Task: estimate the r²SCAN result for TiNbNi (space group Fmmm, orthorhombic).
Answer: ε_2^inter(3 eV) 19 and ε_2^inter(5 eV) 9.8